Computed values

[optB88-vdW] Bi2InSbS2Te4 (space group Pm) (remark: doubtful: it includes the strain energy of another functional's geometry): mixing energy relative to BiSbSTe2 and BiInSTe2 in the R3m structure = -5.997 meV per atom